Calculated properties

compound, case, method, remark, E_des of the etch product [eV]
β-ZrF₄(100) with one extra ZrF₄ unit, "reaction Zr(CO)* + 4 F* → ZrF4(CO)(g) at the added Zr atom (originally bonded to 6 F), 1.54 nm² slab cell", ωB97M-V//r2SCAN+rVV10, not checked against measurements, 2.18
clean monoclinic ZrO₂(1̄11) surface, "reaction Zr(CF3COO)4* + 4 H* (on O) → Zr vacancy holding 4 H + Zr(CF3COO)4(g) at a top Zr atom (originally bonded to 6 O), 1.33 nm² slab cell", rev-vdW-DF2//r2SCAN+rVV10, not checked against measurements; a state may be metastable, 5.58